r2SCAN run on orthorhombic VRu₂Ir [Amm2, orthorhombic] finished: mean atomic volume = 14 Å³/atom
r2SCAN+U run on triclinic CuCoIrO₆ [P1̄, triclinic] finished: mean atomic volume = 10 Å³/atom
r2SCAN run on tetragonal Sc₆RuPd [I4/mmm, tetragonal] finished: mean atomic volume = 21 Å³/atom
r2SCAN run on tetragonal YPt₂Zn₉ [I4₁/amd, tetragonal] finished: mean atomic volume = 16 Å³/atom